- ordered Hg0.8Zn0.2Te [R3m]: r2SCAN+rVV10 net spin moment 0.00 Bohr magnetons per atom
- In2 Si1 Te1 [I-42d]: HSE06+D3 net spin moment 0.00 Bohr magnetons per atom
- KSr2TaO5 [Immm]: r2SCAN meta-GGA net spin moment 0.00 Bohr magnetons per atom
- Sb2 Sc5 Si2 [Cmce]: r2SCAN meta-GGA net spin moment 0.00 Bohr magnetons per atom
- Ti2NCl2 [P-3m1]: vdW-DF3-opt2 net spin moment 0.00 Bohr magnetons per atom
- Bi3 Se6 Te1 [P2_1/m]: r2SCAN+rVV10 net spin moment 0.00 Bohr magnetons per atom
- Cs4 Ir1 O4 [C2/m]: r2SCAN meta-GGA net spin moment 0.00 Bohr magnetons per atom
- Ga1 Ge2 Sb1 [I-42d]: r2SCAN+rVV10 net spin moment 0.00 Bohr magnetons per atom
- Cd4 O1 Se3 [P-43m]: HSE06 hybrid DFT net spin moment 0.00 Bohr magnetons per atom
- Si1 Tc2 [Pnma]: r2SCAN meta-GGA net spin moment 0.00 Bohr magnetons per atom
- Au1 La1 Sn1 [P6_3mc]: r2SCAN meta-GGA net spin moment 0.00 Bohr magnetons per atom
- hexagonal BaTiO3 [P63/mmc]: HSE06 hybrid DFT net spin moment 0.00 Bohr magnetons per atom